Computed values

[GGA-PBE] AlGa3N4 (space group Cm), biaxially strained by +3% in the (001) plane: lattice constant a = 10.90 Å, lattice constant b = 3.287 Å, lattice constant c = 10.85 Å, density = 5.104 g/cm³, mean distance to the nearest neighbour = 1.958 Å, shortest distance from N to its first shell of neighbours = 1.920 Å